Computed values

r2SCAN+rVV10 run on triclinic AlF₇S in P-1, triclinic finished: ΔE_f = -2.70 eV/atom